Calculated properties

## trigonal ZnP2S3 (P3, trigonal)
r²SCAN+rVV10 results
magnetic moment: 0.00 Bohr magnetons per atom

## orthorhombic Cr3GeC (Cmcm, orthorhombic)
DFT (PBEsol) results
magnetic moment: 0.00 Bohr magnetons per atom

## Al2SeS4 (I4/m)
r²SCAN+rVV10 results
magnetic moment: 0.00 Bohr magnetons per atom

## tetragonal Cr2IrB2 (P4/mbm, tetragonal)
DFT (PBEsol) results
magnetic moment: 0.00 Bohr magnetons per atom

## Tc2AlSi2 (I4/mmm)
DFT (PBE) results
magnetic moment: 0.00 Bohr magnetons per atom

## cubic Na2CdPb (F-43m, cubic)
DFT (PBE) results
magnetic moment: 0.00 Bohr magnetons per atom

## tetragonal Zr4TcOs3 (P4/mmm, tetragonal)
r2SCAN meta-GGA results
magnetic moment: 0.00 Bohr magnetons per atom

## tetragonal Zr4PdAl (I422, tetragonal)
DFT (PBE) results
magnetic moment: 0.00 Bohr magnetons per atom

## RhPS (Pca21)
HSE06 hybrid DFT results
magnetic moment: 0.00 Bohr magnetons per atom

## rhombohedral Li13Pb3 (R-3m, rhombohedral)
r2SCAN meta-GGA results
magnetic moment: 0.00 Bohr magnetons per atom

## orthorhombic Sc3BN (Imm2, orthorhombic)
r2SCAN meta-GGA results
magnetic moment: 0.18 Bohr magnetons per atom

## InAlW2O8 (P-3m1)
r2SCAN meta-GGA results
magnetic moment: 0.00 Bohr magnetons per atom

## monoclinic K2SiOTe2 (P21, monoclinic)
r2SCAN meta-GGA results
magnetic moment: 0.00 Bohr magnetons per atom

## orthorhombic Cs2MoO2F4 (Imm2, orthorhombic)
r2SCAN meta-GGA results
magnetic moment: 0.00 Bohr magnetons per atom

## cubic HfAs (Fm-3m, cubic)
r2SCAN meta-GGA results
magnetic moment: 0.00 Bohr magnetons per atom

## Lu2(CN2)3 (C2/m)
rev-vdW-DF2 results
magnetic moment: 0.00 Bohr magnetons per atom

## LiSbS2 (P2/c)
r2SCAN meta-GGA results
magnetic moment: 0.00 Bohr magnetons per atom

## cubic ThGe (Fm-3m, cubic)
r2SCAN meta-GGA results
magnetic moment: 0.00 Bohr magnetons per atom

## Ba5Ga (P4/mmm)
DFT-LDA results
magnetic moment: 0.00 Bohr magnetons per atom

## trigonal CuZn2InO4 (P-3m1, trigonal)
r2SCAN meta-GGA results
magnetic moment: 0.00 Bohr magnetons per atom

## hexagonal Sc2AlB2 (P63/mmc, hexagonal)
r²SCAN+rVV10 results
magnetic moment: 0.00 Bohr magnetons per atom

## hexagonal CaAg2Al3 (P6/mmm, hexagonal)
r2SCAN meta-GGA results
magnetic moment: 0.00 Bohr magnetons per atom

## WS2 (R3m)
HSE06+D3 results
magnetic moment: 0.00 Bohr magnetons per atom

## C15 ScIr2
r2SCAN meta-GGA results
magnetic moment: 0.00 Bohr magnetons per atom

## CaMg2TeO6 (R3)
r2SCAN meta-GGA results
magnetic moment: 0.00 Bohr magnetons per atom

## tetragonal K2TiOF4 (P4mm, tetragonal)
r²SCAN+rVV10 results
magnetic moment: 0.00 Bohr magnetons per atom

## tetragonal CsNaSe (P4/nmm, tetragonal)
r²SCAN+rVV10 results
magnetic moment: 0.00 Bohr magnetons per atom

## rhombohedral CeCo12B6 (R-3m, rhombohedral)
r2SCAN meta-GGA results
magnetic moment: 0.47 Bohr magnetons per atom
expt.: saturation moment per atom 0.284 μB (4 K, at 2 T)

## tetragonal Rb2Mg2HF5 (P4/mmm, tetragonal)
r2SCAN meta-GGA results
magnetic moment: 0.00 Bohr magnetons per atom

## orthorhombic RbIn2Ga2P2 (Immm, orthorhombic)
DFT (PBEsol) results
magnetic moment: 0.00 Bohr magnetons per atom

## OsGa2Sn (P42/mnm)
DFT (PBEsol) results
magnetic moment: 0.00 Bohr magnetons per atom

## tetragonal Na2TiSi4O11 (I4, tetragonal)
r2SCAN meta-GGA results
magnetic moment: 0.00 Bohr magnetons per atom